According to binary-encounter-Bethe (BEB) theory on Hartree-Fock orbitals with an ωB97M-V threshold, gaseous Te2 (name: ditellurium) (remark: not checked against measurements; its ionization threshold is unsure) has a total electron-impact ionization cross section at 10 eV of 1.09 Å² and a total electron-impact ionization cross section at 12 eV of 2.68 Å².
At the binary-encounter-Bethe (BEB) theory on Hartree-Fock orbitals with an ωB97M-V threshold level, gaseous Ti(O)H (name: hydridooxotitanium) (remark: not checked against measurements; its ionization threshold is unsure) shows a total electron-impact ionization cross section at 10 eV of 0.0877 Å², a total electron-impact ionization cross section at 12 eV of 0.459 Å², a total electron-impact ionization cross section at 15 eV of 1.50 Å², a total electron-impact ionization cross section at 20 eV of 2.94 Å², a total electron-impact ionization cross section at 30 eV of 4.61 Å² and a total electron-impact ionization cross section at 50 eV of 5.83 Å².
At the binary-encounter-Bethe (BEB) theory on Hartree-Fock orbitals with an ωB97M-V threshold level, gaseous Ni(PF3)2 (name: bis(trifluorophosphine)nickel) (remark: not checked against measurements; its ionization threshold is unsure) shows a total electron-impact ionization cross section at 10 eV of 0.196 Å², a total electron-impact ionization cross section at 12 eV of 0.558 Å², a total electron-impact ionization cross section at 15 eV of 1.15 Å² and a total electron-impact ionization cross section at 20 eV of 2.36 Å².
According to binary-encounter-Bethe (BEB) theory on G0W0 levels//ωB97X-D3(BJ), gaseous AsH(OiPr)2 (name: diisopropoxyarsine) (remark: not checked against measurements) has a total electron-impact ionization cross section at 10 eV of 0.0344 Å², a total electron-impact ionization cross section at 12 eV of 0.680 Å², a total electron-impact ionization cross section at 15 eV of 2.94 Å², a total electron-impact ionization cross section at 20 eV of 8.47 Å², a total electron-impact ionization cross section at 30 eV of 16.7 Å² and a total electron-impact ionization cross section at 50 eV of 23.5 Å².